formula & symmetry & system & functional & remark & result \\
\hline
PtSi & #62 & N at a vacancy of Pt near Pt on Si's site & PBEsol + defect scattering theory & not checked against measurements; the crystal distorts easily, so it may depend on the cell; may depend on the cell's size & Δρ_0,avg/c in the dilute limit 59.6 μΩ cm per at.%; a-axis residual resistivity per atomic percent in the dilute limit 55.0 μΩ cm per at.%; specific residual resistivity along the b axis (dilute limit) 55.7 μΩ cm per at.%; c-axis residual resistivity per atomic percent in the dilute limit 68.1 μΩ cm per at.% \\
Ta & #229 & complex formed by a lattice vacancy and a N interstitial defect & LAK + defect scattering theory & - & residual resistivity per atomic percent in the dilute limit 10.2 μΩ cm per at.% \\
Ti₅Si₃ & #193 & complex formed by a Ti monovacancy and a C interstitial defect, V_Ti on Wyckoff 6g & RPBE + defect scattering theory & not checked against measurements; only the initial slope, as a whole at.% may add far less; probably only metastable against splitting into two defects & Δρ_0,avg/c in the dilute limit 101 μΩ cm per at.% \\
Al₅W & #182 & complex formed by an Al monovacancy and a N interstitial defect, Al(2d) vacancy & PBEsol + defect scattering theory & not checked against measurements; only the initial slope, as a whole at.% may add far less; probably only metastable against splitting into two defects & Δρ_0,avg/c in the dilute limit 55.8 μΩ cm per at.% \\
lithium aluminide & Fd-3m & defect formed when Cl substituted on the Al site rearranges & LAK + defect scattering theory & not checked against measurements; a host atom left its site as it relaxed & residual resistivity per atomic percent in the dilute limit 214 μΩ cm per at.% \\
CoSi₂ & #225 & Sb on Si's site near Si on Co's site & PBEsol + defect scattering theory & not checked against measurements; probably only metastable against splitting into two defects & residual resistivity per atomic percent in the dilute limit 8.78 μΩ cm per at.% \\
Al₃Ir & #194 & complex formed by an Ir monovacancy and an O interstitial defect & RPBE + defect scattering theory & not checked against measurements; the lattice has imaginary phonons in one or more functionals; a host atom left its site as it relaxed; may depend on the cell's size & Δρ_0,avg/c in the dilute limit 76.0 μΩ cm per at.% \\
Zr₄Al₃ & #191 & complex formed by a Zr monovacancy and a N interstitial defect, Zr(2d) vacancy & r²SCAN + defect scattering theory & not checked against measurements; probably only metastable against splitting into two defects & Δρ_0,avg/c in the dilute limit 62.3 μΩ cm per at.%; a-axis residual resistivity per atomic percent in the dilute limit 77.1 μΩ cm per at.%; c-axis residual resistivity per atomic percent in the dilute limit 32.9 μΩ cm per at.% \\
CaSi & #63 & complex formed by a Ca monovacancy and a C interstitial defect, in a hole beside the vacant site & r²SCAN + defect scattering theory & not checked against measurements & Δρ_0,avg/c in the dilute limit 79.9 μΩ cm per at.%; a-axis residual resistivity per atomic percent in the dilute limit 70.6 μΩ cm per at.%; specific residual resistivity along the b axis (dilute limit) 120 μΩ cm per at.%; c-axis residual resistivity per atomic percent in the dilute limit 48.9 μΩ cm per at.% \\
NiSi₂ & #225 & Al on Si's site near Si on Ni's site & r²SCAN + defect scattering theory & not checked against measurements; the real crystal may never be dilute in its defects & residual resistivity per atomic percent in the dilute limit 17.4 μΩ cm per at.% \\
HfAl & #63 & complex formed by a Hf monovacancy and a N interstitial defect & LAK + defect scattering theory & not checked against measurements; only metastable, as the same atoms are lower as a pair & Δρ_0,avg/c in the dilute limit 47.9 μΩ cm per at.% \\
Al3Zr & I4/mmm & interstitial C next to a vacancy of Al, vacancy on the 4d Al site, in a hole beside the vacant site, D023 structure & RPBE + defect scattering theory & not checked against measurements & Δρ_0,avg/c in the dilute limit 26.5 μΩ cm per at.% \\